At the ωB97X-D3(BJ) level, gaseous TeCl(NiPr2)⁺ (doublet, cation of: chloro(diisopropylamido)tellurium) (remark: the ion is at best metastable) shows a Te-Cl distance of 2.271 Å, a Te-N distance of 1.952 Å and a Cl-Te-N angle of 99 degrees.